{"formula": "ZnCu2SiTeS3", "sg": "Cm", "xc": "r2SCAN with HSE06 band edges", "p-type doping limit above the VBM [eV]": 0.04, "n-type Fermi-level limit below the conduction band edge [eV]": 1.18}
{"formula": "2H-WTe2", "case": "N_{Te}", "xc": "r2SCAN+rVV10 with HSE06 band edges", "no. of unpaired e⁻ (charge 0)": 1, "no. of unpaired e⁻ (charge -1)": 0.00}